DFT results

Calculations on Ti4WCo5 [P4/mmm] with r2SCAN (remark: doubtful) yield a degree of spin polarisation around EF of 41.13 %.